Simulation summary

1. Pd2As (space group P-62m): r²SCAN volumetric mass density 10.19 g/cc, decomposition energy ΔE_d (compound minus competing phases) 14 meV per atom, cohesive energy per atom 4.05 eV per atom, N(E_F) 0.54 per eV per atom [experiment: density 10.44 g/cm³ (β, Fe2P type (C22), X-ray density)]
2. BiAl3Cd2Ba4K (space group No. 187): r²SCAN volumetric mass density 4.92 g/cc, decomposition energy ΔE_d (compound minus competing phases) 51 meV per atom, cohesive energy per atom 2.65 eV per atom, N(E_F) 0.18 per eV per atom
3. MoWSe4 (space group No. 187): r²SCAN volumetric mass density 6.87 g/cc, decomposition energy ΔE_d (compound minus competing phases) 12 meV per atom, cohesive energy per atom 4.62 eV per atom
4. Zn3YP3 (space group No. 160): r²SCAN volumetric mass density 4.66 g/cc, decomposition energy ΔE_d (compound minus competing phases) -17 meV per atom, cohesive energy per atom 3.42 eV per atom
5. Mg2SrAs2 (space group No. 164): r2SCAN+rVV10 volumetric mass density 3.84 g/cc, decomposition energy ΔE_d (compound minus competing phases) -130 meV per atom, cohesive energy per atom 3.50 eV per atom
6. Pb3As2 (space group No. 166): r2SCAN+rVV10 volumetric mass density 8.94 g/cc, decomposition energy ΔE_d (compound minus competing phases) -20 meV per atom, cohesive energy per atom 3.19 eV per atom, N(E_F) 0.17 per eV per atom
7. MgBi2AgO6 (space group No. 146): r²SCAN volumetric mass density 7.86 g/cc, decomposition energy ΔE_d (compound minus competing phases) 111 meV per atom, cohesive energy per atom 3.80 eV per atom, N(E_F) 0.29 per eV per atom
8. Li7RuRh (space group P3m1): r²SCAN volumetric mass density 3.32 g/cc, cohesive energy per atom 2.35 eV per atom, N(E_F) 0.383 per eV per atom
9. LuSeO3F (space group No. 11): r²SCAN volumetric mass density 5.56 g/cc, decomposition energy ΔE_d (compound minus competing phases) 2 meV per atom, cohesive energy per atom 5.25 eV per atom
10. TlCsC4O4 (space group No. 8): r²SCAN volumetric mass density 4.21 g/cc, cohesive energy per atom 5.34 eV per atom
11. double half-Heusler Ti2FeNiSb2 (space group I-42d): r²SCAN volumetric mass density 7.42 g/cc, decomposition energy ΔE_d (compound minus competing phases) -71 meV per atom, cohesive energy per atom 4.54 eV per atom
12. NbNaS2 (space group No. 194): r²SCAN volumetric mass density 4.18 g/cc, decomposition energy ΔE_d (compound minus competing phases) -70 meV per atom, cohesive energy per atom 4.79 eV per atom
13. indium monosulfide (InS) (space group No. 225): r²SCAN volumetric mass density 5.45 g/cc, decomposition energy ΔE_d (compound minus competing phases) 167 meV per atom, cohesive energy per atom 3.22 eV per atom, N(E_F) 0.51 per eV per atom [experiment: InS (Pnnm): density 5.18 g/cm³]
14. RuSr2H5 (space group No. 107): r²SCAN volumetric mass density 4.26 g/cc, cohesive energy per atom 3.27 eV per atom, N(E_F) 0.064 per eV per atom
15. AgCs2P3O9 (space group No. 146): r2SCAN+rVV10 volumetric mass density 3.21 g/cc, cohesive energy per atom 4.91 eV per atom
16. beta-zirconium diiodide: r2SCAN+rVV10 volumetric mass density 5.94 g/cc, cohesive energy per atom 4.01 eV per atom